First-principles data

antiperovskite Ca3NSb (P = 3 GPa) was studied in PET-OMAD-S+D3(BJ) (machine-learned potential), where its mean lattice thermal conductivity at 300 K equals 8.097 W/(m K) and its mean lattice thermal conductivity at 300 K with a single isotope of each element equals 8.280 W/(m K).
BeBaPH [P3m1] was studied in MACE-MPA-0 (machine-learned potential), where its formation energy equals -0.66 eV per atom.
RhCuMo2 [P4/mmm] (using the Mo2IrRh cell parameters) was studied in DFT-PBEsol, where its resistivity times mean free path, ρλ (in the basal plane) equals 6.600 10⁻¹⁶ Ω m² and its resistivity times mean free path, ρλ (along c) equals 6.909 10⁻¹⁶ Ω m².
Within DFT-PBEsol, Ga2NbMg [P4/mmm] is found to have a density of states within about 0.2 eV of the Fermi level of 0.535 states/eV per atom, a mean Fermi velocity of 5.361 10⁵ m/s, a shear modulus (Hill average) of 57.39 GPa, a Young's modulus (Hill average) of 146.8 GPa, an elastic constant C11 of 156.2 GPa and an elastic constant C12 of 77.60 GPa.
MoKCs2Br4F2 [I4/mmm] was studied in PBEsol+DMFT, where its largest lasting moment of a d shell in the paramagnet equals 2.873 μB and its largest instantaneous moment of a d shell equals 3.030 μB.
Al2In2As3Sb [Cm] was studied in r2SCAN+SOC (remark: doubtful: it includes the strain energy of another functional's geometry), where its formation energy equals -0.43 eV per atom.
Within G0W0+BSE, BiHgLiF6 [P3] is found to have a binding energy of the lowest direct exciton of 1.462 eV, an energy of the lowest bright exciton of 5.600 eV and a refractive index at 589 nm with excitons of 1.770.
Hf2AgNi [Amm2] was studied in SevenNet-0 (machine-learned potential), where its volume equals 18.2 Å³ per atom.
Zn2Mg3Se5 [I-4m2] (ε_[110] = +1%, uniaxial) was studied in LDA+U, where its volume equals 23.5 Å³ per atom.
CoK2F2Br2 [C2/m] was studied in DFT-HSE06, where its net magnetic moment equals 0.43 μB per atom.
Within DFT (LDA), B1 InN (ε_[111] = +0.5%, uniaxial) is found to have a lowest optical phonon at the zone centre (negative if imaginary) of 286.8 cm⁻¹.
Pb5Se3Te2 [Immm] was studied in MACE-MPA-0 (machine-learned potential), where its volume equals 32.4 Å³ per atom.
Within GFN1-xTB (tight binding), GeSi5 [Imm2] (-2.25% uniaxial strain along [010], other dimensions held) is found to have an energy relative to the unstrained cell of 5.482 meV/atom and a uniaxial stress, positive in tension of -3.567 GPa.
Bi2BeKCs3 [R3m] was studied in PET-OMat-S (machine-learned potential), where its bulk modulus equals 9 GPa.
Pd2LaMgLi [I-4m2] (ε_[100] = +1.6%, uniaxial) was studied in DFT-PBEsol, where its density of states within about 0.2 eV of the Fermi level equals 0.484 states/eV per atom, its energy relative to the unstrained cell equals 0.911 meV/atom and its uniaxial stress, positive in tension equals 0.954 GPa.
Mg2Sr2SiGe [P4mm] was studied in PET-MAD-S 1.6 (machine-learned potential), where its lowest optical phonon at the zone centre (negative if imaginary) equals 99.27 cm⁻¹.